MgRh2Zn2, film, in (100) orientation,, about 14 Å thick (on the ordered crystal's own axes), with In for the outermost Zn / DFT-PBEsol / ⟨d_NN⟩: 2.558 Å / z_max − z_min of the atomic positions: 13.45 Å / minimum distance d_min from a substitution site to any atom in the rest of the slab: 2.638 Å
BaCu2In (R-3m), (11-20) surface plane, 9.0 Å film / DFT (r2SCAN) / ⟨d_NN⟩: 2.709 Å / vertical distance between the film's topmost and bottommost nuclei: 7.320 Å / shortest interatomic distance d_min: 2.516 Å